Formula	Symmetry	System	Theory	Cell spin magnetic moment [μB]	Highest spin moment of any atom [μB]
AlB5N6	P31m	neutral N-site vacancy (site 1 of 3), 36-atom supercell	PBE+D3(BJ)	0.999	0.278